Simulation summary

r2SCAN+rVV10 run on Sb₂Se₃ (antimony selenide) [Fdd2] finished: calculated bandgap = 0.30 eV; vs lab value: Sb2Se3 (orthorhombic, Pnma): band gap 1.2 eV